First-principles data

Q: What does HSE06-D3(BJ)//r²SCAN+rVV10 give for the etch step (*Ge)2(*GeH)Ge(OH) + HCl(g) → (*Ge)(*GeH)GeCl(OH) + *GeH (HCl breaking the Ge-Ge back bond) on (100)-oriented germanium (2×1 surface, 1 OH + 1 H on each dimer, all OH on one side of the dimer row) (at the Ge initially bonded to O at 1.80 Å and to Ge at 2.44, 2.45 and 2.52 Å, breaking its 2.45 Å bond, 1.28 nm² cell) (remark: r2SCAN+rVV10 missed its lab check on barriers; a higher saddle may lie on the way; a lower path may exist; the saddle covers only a later part of the step)?
A: The ΔE<sub>TS</sub> vs. isolated reactants is 1.60 eV.

Q: What does r²SCAN give for the complex formed by an O vacancy and a Nb substitutional on Zr in baddeleyite (zirconium dioxide) (most favourable atomic arrangement for each defect charge) (remark: not checked against measurements)?
A: The defect relaxation volume in charge state -1 at E<sub>F</sub> = E<sub>VBM</sub> is 0.4 Å^3 and the defect relaxation volume in charge state -1 at E<sub>F</sub> = E<sub>CBM</sub> is 0.3 Å^3.

Task: estimate the RPBE//rev-vdW-DF2 result for HCHO* → HCO* + H* on Mo(110) precovered with 1.8 CH<sub>2</sub>CHCHCH<sub>2</sub>/nm² (surface cell area 1.12 nm²) (remark: the layer has a lower arrangement that the search missed; any barrier to entering the layer is left out).
Answer: transition-state energy relative to the gas-phase reactant -1.15 eV

Q: What does r²SCAN give for an O atom (bonded to 4 Zn; 2.66 Å from the defect) at an O vacancy with one H 2.5 Å away (charge -1; as H on metal; the missing O was bonded to 1 In and 3 Zn; the metals nearest to the vacant site are Zn at 1.5 Å, Zn at 1.7 Å, In at 2.1 Å, Zn at 2.1 Å and Zn at 3.1 Å) in amorphous In-Zn oxide (In:Zn = 1:3) (remark: not checked against measurements; a learned potential made the glass; it may ionize in a larger cell; metals trap two of the electrons, and in HSE06 such forms are almost never as stable as charge +1; without the cell's charged background, about 0.2 eV higher per unit of positive charge; with the core hole its sign may differ)?
A: The initial-state O 1s core-level binding energy shift relative to the O average in the defect-free film is -0.10 eV and the ΔE<sub>B</sub>(O 1s, initial state) with respect to the same site in the defect-free cell is 0.26 eV.

Task: estimate the r²SCAN result for a Ga dangling bond (backed by two As and one O) with added SH near the interface of Al2O3 on cation-terminated In0.5Ga0.5As(001) (0.4 Å deep in In<sub>0.5</sub>Ga<sub>0.5</sub>As, from interface 1 at its cation-terminated top (001) face bordering Al<sub>2</sub>O<sub>3</sub>) (remark: one site in one model; shallow levels aren't counted; a lower structure may be missing).
Answer: lowest-energy charge state over the entire In<sub>0.5</sub>Ga<sub>0.5</sub>As bandgap 0.00 e

Q: What does ωB97X-D3(BJ) give for the reactant complex of the gas-phase ligand exchange MoH2(EtCp)2 + AlH3 → MoH3(EtCp) + AlH2(EtCp) (2S+1 = 1)?
A: The Al–C separation for the bond created by the reaction is 3.03 Å and the Mayer bond index of the Al-C bond that the reaction creates is 0.05.

Q: What does r²SCAN give for an In atom (bonded to 5 O; 3.61 Å from the defect) at an O vacancy holding one H (charge -1; as H on metal; the missing O was bonded to 2 In and 1 Ga; nearest metals Ga at 1.9 Å, In at 2.2 Å, In at 2.3 Å, In at 3.0 Å and In at 3.6 Å) in amorphous In-Ga-O with In:Ga = 2:1 (remark: not checked against measurements; a learned potential made the glass; it may ionize in a larger cell; metals trap two of the electrons, and in HSE06 such forms are almost never as stable as charge +1; includes a lasting rearrangement of the glass; without the cell's charged background, about 0.2 eV higher per unit of positive charge; with the core hole its sign may differ)?
A: The initial-state In 1s core-level binding energy shift relative to the In average in the defect-free film is -0.28 eV and the ΔE<sub>B</sub>(In 1s, initial state) with respect to the same site in the defect-free cell is 0.10 eV.

Q: What does HSE give for a Be substitutional on Ga in beta-gallium(III) oxide (C2/m) (charge 0, spin 1/2, on the Ga site with 4 O at a mean 1.84 Å, about Cs symmetry, nucleus: O with 1 Be at 1.60 Å and 2 Ga at 1.83 to 1.94 Å, 2.69 Å from the atom with the most spin, mean of 2 alike)?
A: The isotropic ¹⁷O HFCC is -2.96 MHz, the electron–nuclear dipolar coupling constant T for ¹⁷O (A∥ = A<sub>iso</sub> + 2T) is -3.99 MHz, the electric quadrupole interaction constant eQV_zz/h of O-17 is 5.60 MHz, the η is 0.42, the atomic spin population (Voronoi partitioning) is 0.021 electrons and the spin-up minus spin-down s occupation in the atom's PAW sphere is 0.001 electrons.

Task: estimate the r²SCAN result for an O atom (bonded to 3 In and 1 Zn; 3.87 Å from the defect) at two interstitial H from a split H2 (charge 0; as one H on metal and a hydroxyl; the metals nearest to either H are Zn at 1.6 Å, In at 2.7 Å, In at 2.8 Å, Zn at 2.8 Å and In at 3.1 Å) in amorphous oxide with a metal composition of In:Ga:Zn = 2:1:2 (remark: such values missed their lab check; a learned potential made the glass).
Answer: ¹⁷O NMR quadrupolar coupling parameter C_Q 2.20 MHz and quadrupole asymmetry parameter η 0.54

Task: estimate the DD-r²SCAN result for a F substitutional on O in zircon-type hafnium silicate (μ<sub>tot</sub>(q = +1) = 0 μB, μ<sub>tot</sub>(q = 0) = 1 μB) (remark: one charge is never the lowest (negative U); one vibration describes it poorly; such values missed their lab check).
Answer: Huang–Rhys factor S for relaxation in charge state +1 from the geometry of charge state 0 54, effective phonon energy at charge +1, +1/0 configuration coordinate 63 meV, Huang–Rhys factor S for relaxation in charge state 0 from the geometry of charge state +1 25, effective phonon energy at charge 0, +1/0 configuration coordinate 42 meV and full width at half maximum of the emission band at 0 K for hole capture at charge 0 0.66 eV

Task: estimate the HSE06 ΔSCF on r²SCAN+rVV10 geometries result for an O atom (bonded to C, and to Hf of the surface) of intact adsorbed acetic acid on amorphous HfO2 with 6.7 F per nm² (coverage 0.84 per nm²) (remark: not checked against measurements; one small patch, and a learned potential made the glass; the surface is metastable, as it has a lower form; at best metastable, as a reacted form is lower; a bond of the surface opens).
Answer: O 1s core-level shift (CLS) from the line of O bound to C in gas-phase AcOH 0.60 eV

Q: What does rev-vdW-DF2//r²SCAN+rVV10 give for the etch reaction InF3(s) + PEt3(g) → InF3(PEt3)(g) of periodic bulk crystal of InF<sub>3</sub> (R-3c) (remark: only r2SCAN+rVV10 has a lab check's verdict)?
A: The overall reaction energy per removed atom is 1.19 eV.

Q: What does GGA-PBEsol give for the band of the N-H stretch of hydrogen-bonded NH bonded to two Si (one mode per cell) at the reacting site before the step N-H* + Hf(NMe2)4 → N-Hf(NMe2)3* + HNMe2 on a-Si<sub>3</sub>N<sub>4</sub> surface (4.3 NH<sub>2</sub> nm⁻², 4.3 NH nm⁻²) (cell area 1.2 nm²) (remark: not checked against measurements; one small patch, and a learned potential made the glass)?
A: The integrated IR absorption intensity per cell, polarised along the surface normal is 38 km/mol.

Task: estimate the optB88-vdW//rev-vdW-DF2 result for bond cleavage in N<sub>2</sub>H<sub>4</sub>* yielding NH<sub>2</sub>NH* and H* on the (111) facet of Rh after preadsorption of 1.9 C5H4Et per nm² (surface cell area 1.57 nm²) (remark: the same calculation in rev-vdW-DF2 missed its lab check on clean surfaces' barriers; any barrier to entering the layer is left out).
Answer: transition-state energy relative to the gas-phase reactant -0.27 eV

Q: What does binary-encounter-Bethe (BEB) theory on G0W0 levels//ωB97X-D3(BJ) give for gaseous CF2BrI (name: bromodifluoroiodomethane) (remark: not checked against measurements)?
A: The total electron-impact ionization cross section at 100 eV is 12.3 Å², the total electron-impact ionization cross section at 200 eV is 9.81 Å², the total electron-impact ionization cross section at 500 eV is 5.83 Å² and the total electron-impact ionization cross section at 1000 eV is 3.56 Å².

Task: estimate the DD-PBE0 + transition-state theory with r²SCAN prefactors result for interstitial H in amorphous InGaZnO4 of low density (4.75 g/cm³) (168-atom sample no. 5) (remark: a learned potential made the glass; the activation energy is too high, to judge by measurements).
Answer: log10 D<sub>0</sub> (cm²/s), q = +1, 100–400 °C -0.8

Q: What does RPBE give for Cu occupying Ni sites at the coincidence-lattice interface of NiAl(110) against Ta-terminated TaN(0001) (WC structure) (solute coverage 1 atom per 1.51 nm², 13:20 coincidence cell, 16.1° rotation, TaN strained 1.5% and -0.6%) (remark: the same calculation in r2SCAN missed its lab check; an idealized interface, with no sites tried inside the TaN; the conductor would break within itself first)?
A: The Rice-Wang ΔW<sub>sep</sub> per solute, solute retained on the cleaved NiAl surface (< 0 embrittling) is -0.17 eV.

Q: What does r²SCAN give for a regular Ge-Ge bond with added H near the interface of GeO<sub>2</sub> on Ge(001) (1.1 Å deep in Ge, measured from interface 1) (remark: one site in one model; the passivant doesn't stay bonded at the defect; the defect moves or rebonds away from this site; includes a wider rearrangement of the stack; not checked against measurements)?
A: The energy of the passivation reaction with respect to free H<sub>2</sub> molecules, for a Fermi level at the center of the Ge bandgap (negative values exothermic) is 0.01 eV.

Q: What does harmonic transition-state theory on RPBE//rev-vdW-DF2 give for the reaction Al(C2H5)3* → Al(C2H5)2* + C2H5* on Al-terminated γ-TiAl(110) precovered with 3.7 N(CH3)2 per nm² (surface cell area 1.37 nm²) (remark: it may split as it lands; the barrier may be far too high, as the path may not begin at the reactant's lowest pose; the layer rearranges into a higher form than its reference, and a lower one may exist; getting through the layer probably has a higher barrier; may be too fast, as any rise to the separated fragments isn't counted; the reactant is unbound in this method, so this means little)?
A: The log10(k<sub>f</sub>/s⁻¹) at 200 °C is -7.4, the log10(k<sub>f</sub>/s⁻¹) at 300 °C is -4.2 and the log10(k<sub>f</sub>/s⁻¹) at 400 °C is -2.0.

Q: What does RPBE//r²SCAN+rVV10 give for the reaction La(NH2)* + 2 F* → La vacancy + LaF2(NH2)(g) at a top La atom (originally bonded to 9 F) on LaF<sub>3</sub>(0001) (1.33 nm² surface cell) (remark: not checked against measurements)?
A: The energy required for desorption of the etch product is 2.96 eV.

Task: estimate the r²SCAN result for an In atom (bonded to 5 O; 3.69 Å from the defect) at an O vacancy (charge 0; the missing O was bonded to 2 In and 1 Ga; nearest metals Ga at 1.6 Å, In at 2.0 Å, In at 2.3 Å, In at 3.6 Å and In at 3.7 Å) in amorphous In-Ga-O with In:Ga = 1:1 (remark: such values missed their lab check, which had only other elements; a learned potential made the glass).
Answer: ¹¹⁵In nuclear quadrupole coupling constant (C_Q) -162 MHz and quadrupole asymmetry parameter η 0.49

Task: estimate the r²SCAN result for an O atom (bonded to 1 In and 2 Zn; to 2 In and 2 Zn without the defect; 1.70 Å from the defect) at interstitial H (charge +1; as a hydroxyl; nearest metals Zn at 2.4 Å, In at 2.5 Å, Zn at 2.5 Å, In at 2.6 Å and Zn at 2.7 Å) in amorphous In-Ga-Zn oxide (In:Ga:Zn = 1:1:4) (remark: not checked against measurements; a learned potential made the glass; includes a lasting rearrangement of the glass; without the cell's charged background, about 0.2 eV higher per unit of positive charge; with the core hole its sign may differ).
Answer: initial-state O 1s core-level binding energy shift relative to the O average in the defect-free film -0.34 eV and ΔE<sub>B</sub>(O 1s, initial state) with respect to the same site in the defect-free cell 0.00 eV

Task: estimate the r²SCAN result for an B atom dissolved interstitially in amorphous Hf<sub>41</sub>Si<sub>11</sub>N<sub>48</sub> (atom relaxed after insertion at the largest voids, unweighted mean over sites) (remark: a learned potential made the glass).
Answer: net atomic charge of B at its resting site from Bader analysis 0.12 e, Bader volume of B at its equilibrium site 11.0 Å^3, magnetic moment of B at rest (not at a saddle point) 0 Bohr magnetons and shortest interatomic distance from B after relaxation 1.50 Å

Task: estimate the PBEsol on HSE06 geometries result for the complex formed by a vanadium substitutional on Si and a P substitutional on C in 4H-silicon carbide (4H polytype, charge 0, spin 1, on the quasi-cubic site of C and the quasi-cubic site of Si, about C3v symmetry, nucleus: V with 4 C at 1.99 to 2.47 Å and 1 P at 2.28 Å, part of the defect and with the most spin) (remark: transition-metal guests' couplings missed their lab check; the orbital term is left out, and may be large).
Answer: A<sub>iso</sub>(⁵¹V) -67.5 MHz and axial anisotropy (A<sub>∥</sub> − A<sub>iso</sub>)/2 of the ⁵¹V hyperfine tensor 33.6 MHz

Q: What does HISS give for Te on Si's site near the interface of pseudomorphic Si0.75Ge0.25 on Si(001) (depth 2.0 Å in Si (interface 1), site coordinated by 4 Si) (remark: one site in one model; the same calculation in HSE06 missed its lab check)?
A: The effective correlation energy U_eff at charge state +1 is 0.27 eV.

Task: estimate the r²SCAN+rVV10 result for the reaction Si-H* + Zr(NEtMe)4 → Si-NEtMe* + ZrH(NEtMe)3 (ligand's swap with surface hydrogen) on dimerized silicon (100)-(2×1) with one Si–H bond per dimer atom (1.18 nm² supercell) (remark: not checked against measurements).
Answer: energy of adsorption of the unreacted species (exothermic taken as negative) -0.87 eV, overall reaction energy ΔE (isolated reactants → isolated products) 0.43 eV, reaction energy ΔE<sub>r</sub> before product desorption, referenced to the separated reactants -0.52 eV and energy cost of releasing the product molecule from the surface into the gas phase 0.95 eV

Q: What does HSE06 on r²SCAN+rVV10 geometries give for a bilayer of WSiGeN4 (N-Si-N-W-N-Ge-N from the bottom) on WSiGeN4 (N-Ge-N-W-N-Si-N from the bottom) in AbBcBbA BcCaCcB stacking (sites lettered from the bottom, anions in capitals) (remark: not checked against measurements)?
A: The energy of the valence band top at the Gamma point measured from the vacuum level above is -5.688 eV, the VBM weight on layer 1 from the bottom is 96 %, the VBM weight on layer 2 from the bottom is 4 %, the E<sub>C</sub>(K) − E<sub>vac</sub>,top is -3.628 eV, the contribution of layer 1 from the bottom to the conduction band minimum is 0.00 % and the contribution of layer 2 from the bottom to the conduction band minimum is 100 %.

Task: estimate the HSE result for Ga on As's site next to N on As's site in zinc-blende GaAs (F-43m) (charge 0, spin 1, about Cs symmetry, nucleus: As with 4 Ga at 2.45 to 2.52 Å, 3.91 Å from the atom with the most spin, mean of 2 alike) (remark: the ground state is unsure).
Answer: arsenic-75 quadrupolar coupling constant C<sub>Q</sub> 26.3 MHz, η 0.69, atomic spin population (Voronoi partitioning) 0.058 electrons, spin-up minus spin-down s occupation in the atom's PAW sphere 0.002 electrons, integrated p spin density inside the atomic PAW sphere 0.029 electrons and N<sub>d</sub>↑ − N<sub>d</sub>↓ in the atom's PAW sphere 0.001 electrons

Q: What does HSE give for an As substitutional on Te in cadmium telluride (μ<sub>tot</sub>(q = 0) = 1 μB, μ<sub>tot</sub>(q = -1) = 0 μB) (remark: one charge is never the lowest (negative U); such energies were too low in their lab check)?
A: The vertical emission energy for radiative capture of an electron by the defect in charge state 0 is 1.16 eV and the vertical photoionization energy for hole emission from charge state 0 is 0.35 eV.

Q: What does r²SCAN-D4//ωB97X-D3(BJ) give for the electron-induced ion-pair dissociation of gaseous Cr(CO)<sub>4</sub>(PF<sub>3</sub>) into CO⁺ and Cr(CO)<sub>3</sub>(PF<sub>3</sub>)⁻ (remark: not checked against measurements)?
A: The thermochemical reaction threshold ΔE(0 K) is 13.56 eV.

Task: estimate the binary-encounter-Bethe (BEB) theory on Hartree-Fock orbitals with an ωB97M-V threshold result for gaseous Ge(OH)(dmap) (name: (1-dimethylamino-2-propoxo)(hydroxo)germanium) (remark: this method missed its lab check).
Answer: peak electron-impact TICS 21.0 Å²

Q: What does HSE give for Hf on Ge's site next to P on Ge's site in alpha-quartz GeO2 (P3121) (charge 0, spin 1/2, about C1 symmetry, nucleus: O with 2 Ge at 1.73 to 1.77 Å, 1.77 Å from the atom with the most spin) (remark: this charge is never the stable one)?
A: The integrated p spin density inside the atomic PAW sphere is 0.057 electrons.